formula; space group; case; method; remark; result
Ru2Sb3P; Pm; at T = 600 K; DFT (r2SCAN); -; "frequency below which heat is carried in 100 nm grains (50%) 90 cm-1; frequency below which heat is carried in 100 nm grains (90%) 166 cm-1"
Er2Mn2O7; Fd-3m; -; r²SCAN+U; -; "nearest neighbours (Mn–O) 1.91 Å; nearest neighbours (Er–O) 2.13 Å"
CaZnCoF6; P-31c; at T = 300 K; r²SCAN+U; -; "lattice thermal conductivity (a) 5.8 W/(m K); lattice thermal conductivity (b) 5.8 W/(m K); lattice thermal conductivity (c) 4.3 W/(m K)"
CaCu4As2; R-3m; electrons; r²SCAN + SOC; The undoped crystal's own electrons and holes change the coefficient by 10 μV/K or more up to 10²¹ per cm³ at 300 K, up to 10²¹ at 600 K and up to 10²¹ at 900 K, and the second set's often at heavier doping and lower temperature too. Those values hang on the overlap, and on giving electrons and holes the same relaxation time. r2SCAN can close a real gap. HSE06 gives these bands no gap; "highest power factor over relaxation time (300 K) 2.1 ×10¹⁰ W/(m K² s); highest power factor over relaxation time (600 K) 6.9 ×10¹⁰ W/(m K² s); highest power factor over relaxation time (900 K) 9.6 ×10¹⁰ W/(m K² s)"
In2CrVO6; R3; at T = 600 K; r²SCAN+U; -; "lattice thermal conductivity (a) 4.9 W/(m K); lattice thermal conductivity (b) 4.9 W/(m K); lattice thermal conductivity (c) 5.0 W/(m K)"
K3MoO(SH)S3; Pmn21; -; r²SCAN+rVV10; -; "mean on site force constant (K) 33 N/m; mean on site force constant (Mo) 633 N/m; mean on site force constant (O) 256 N/m; mean on site force constant (H) 139 N/m; mean on site force constant (S) 144 N/m"
L12 NbRh3; -; -; DFT (r2SCAN); -; "mean on site force constant (Nb) 156 N/m; mean on site force constant (Rh) 193 N/m"
TiTaAl; P63/mmc; -; DFT (r2SCAN); -; "rms displacement along one axis at 298 K (Ti) 0.066 Å; rms displacement along one axis at 298 K (Ta) 0.057 Å; rms displacement along one axis at 298 K (Al) 0.070 Å"
lutetium oxysulphide; P-3m1; electrons in the conduction band; HSE06 + SOC; -; "Seebeck coefficient at 600 K (doping 1e+18 per cm³) -565 μV/K; Seebeck coefficient at 600 K (doping 1e+19 per cm³) -371 μV/K; Seebeck coefficient at 600 K (doping 1e+20 per cm³) -201 μV/K; Seebeck coefficient at 600 K (doping 1e+21 per cm³) -79 μV/K"
Cu3NbSeS3; R3m; -; DFT (r2SCAN); -; mean longitudinal polar phonon 46 meV
Sr2V2O7; C2/m; holes; r²SCAN + SOC; -; "Seebeck coefficient at 600 K (doping 1e+18 per cm³) 772 μV/K; Seebeck coefficient at 600 K (doping 1e+19 per cm³) 574 μV/K; Seebeck coefficient at 600 K (doping 1e+20 per cm³) 377 μV/K; Seebeck coefficient at 600 K (doping 1e+21 per cm³) 190 μV/K"
BaTe2O6; Cmcm; electrons in the conduction band; r²SCAN + SOC; -; "Seebeck coefficient at 300 K (doping 1e+18 per cm³) -517 μV/K; Seebeck coefficient at 300 K (doping 1e+19 per cm³) -320 μV/K; Seebeck coefficient at 300 K (doping 1e+20 per cm³) -141 μV/K; Seebeck coefficient at 300 K (doping 1e+21 per cm³) -38 μV/K"